Computed values

Formula & Symmetry & Functional & Remark & Result \\
\hline
TlCeHgTe$_3$ & Cmcm, orthorhombic & r²SCAN+rVV10 & - & net magnetic moment μ 0.00 Bohr magnetons per atom \\
Hf$_4$C$_2$AsP & P$\bar{6}$m2, hexagonal & DFT (r2SCAN) & - & shortest Hf–C bond length 2.33 Å; shortest Hf–P bond length 2.64 Å; shortest Hf–As bond length 2.71 Å \\
cryolite-type Na$_3$CuF$_6$ & - & DFT (r2SCAN) & - & valence-band separation E$_{v1}$ − E$_{v2}$ within the VBM spin channel 0.00 eV; splitting between the highest spin-up and highest spin-down valence states 0.50 eV \\
RbK(NH2)2 & Pm & r²SCAN+rVV10 & - & shortest N–H bond length 1.02 Å; shortest K–N bond length 2.86 Å; shortest Rb–N bond length 2.87 Å \\
C$_{22}$H$_{12}$S$_4$ & C2/c, monoclinic & DFT (r2SCAN) & - & r2SCAN-calculated gap in the absence of spin-orbit effects 1.60 eV \\
Pa$_2$O$_2$Se & P$\bar{3}$m1, trigonal & DFT (r2SCAN) & - & Pa-projected spin moment magnitude from a calculation with spin-orbit coupling 0.08 μB \\
GdCl$_3$·6H$_2$O & P2/c, monoclinic & hybrid DFT (HSE06) & - & calculated direct band gap 7.00 eV \\
MgCu$_5$Al$_2$ & I4$_1$/amd, tetragonal & DFT (r2SCAN) & - & principal component of the electric field gradient at the magnesium site 0.05 ×10²¹ V/m²; magnesium electric field gradient (EFG) asymmetry parameter 0.00; Mg quadrupolar coupling constant C$_Q$ (absolute value) 0.254 MHz; highest Mg NQR frequency 0.076 MHz; principal component of the electric field gradient at the aluminum site -0.28 ×10²¹ V/m²; aluminum electric field gradient (EFG) asymmetry parameter 0.75 \\
Sc$_6$Zr$_2$N & C2/c, monoclinic & DFT (r2SCAN) & - & volume dependence of the magnetic moment, ∂ln m/∂ln V 0.36; incompressibility K 75.2 GPa \\
Eu2ZnVO2S2 & P3m1 & DFT (r2SCAN) & - & average net Bader charge per Eu atom 1.58 e; average net Bader charge per Zn atom 1.03 e; average net Bader charge per V atom 1.26 e; average net Bader charge per O atom -1.40 e; average net Bader charge per S atom -1.32 e \\
NiIr$_4$ZnGa$_2$ & P4/mmm, tetragonal & DFT (r2SCAN) & - & principal component of the electric field gradient at the nickel site 0.99 ×10²¹ V/m²; nickel electric field gradient (EFG) asymmetry parameter 0.00; Ni quadrupolar coupling constant C$_Q$ (absolute value) 3.86 MHz; highest Ni NQR frequency 1.93 MHz; principal component of the electric field gradient at the zinc site -0.06 ×10²¹ V/m²; zinc electric field gradient (EFG) asymmetry parameter 0.00 \\
MgTeF$_6$ & R$\bar{3}$, rhombohedral & DFT (r2SCAN) & - & shear elastic modulus 22.8 GPa; E-modulus 47.7 GPa; Poisson ratio 0.04; crystal density 3.86 g/cc; incompressibility K 13.4 GPa; universal elastic anisotropy index 4.4 \\
CaIn$_2$Sb & P4/mmm, tetragonal & r²SCAN+rVV10 & - & volume-normalized absorption cross section of a small nanosphere in water (400–700 nm) 15 μm²/μm³; volume-normalized absorption cross section of a small nanosphere in water (700–1350 nm) 2.8 μm²/μm³ \\
NbNiZn & Pmma, orthorhombic & DFT (r2SCAN) & - & optical dielectric constant (real part, 633 nm) 2.9; imaginary dielectric function ε$_2$(633 nm) 31 \\
MgPtAuIn & F$\bar{4}$3m, cubic & DFT (r2SCAN) & metallic, and in good metals electrons carry most of the heat & K/G 4.98; longitudinal sound velocity v$_L$ 3.56 km/s; transverse acoustic velocity 1.42 km/s; Debye-averaged speed of sound 1.61 km/s; Debye temperature T$_D$ 184 K; theoretical minimum κ$_L$ 0.53 W/m·K \\
AcAgF$_4$ & P4/mmm, tetragonal & DFT (r2SCAN) & - & energy separation ΔE to the next valence band 0.00 eV \\